compound; symmetry; theory; remark; energy of mixing from HfSnS4 and HfSnSe4 in the Pc structure [meV/atom]
Hf2Sn2SeS7; P1; HSE06; doubtful: it includes the strain energy of another functional's geometry; 12.94